Computed values

1. C_O + H near the interface of amorphous HfO<sub>2</sub> on amorphous InGaZnO<sub>4</sub>, d<sub>int</sub> = 3.1 Å (in a-InGaZnO<sub>4</sub>, from interface #1): r2SCAN meta-GGA (remark: one site in one model; one charge is only metastable; the passivant doesn't stay bonded at the defect; includes a wider rearrangement of the stack; its depth differs with its charge; the same calculation in HSE06 missed its lab check) transition level above valence band of amorphous InGaZnO4 (+3/+2) 3.23 eV
2. O-vacancy defect near the interface of an amorphous SiO<sub>2</sub> film on amorphous InGaZnO<sub>4</sub>, d<sub>int</sub> = 0.7 Å (in a-InGaZnO<sub>4</sub>, from interface #2): HSE06 hybrid DFT (remark: one site in one model; one charge is only metastable; includes a wider rearrangement of the stack; this method missed its lab check) transition level above valence band of amorphous InGaZnO4 (0/-2) 4.11 eV, transition level above valence band of amorphous InGaZnO4 (-1/-2) 3.84 eV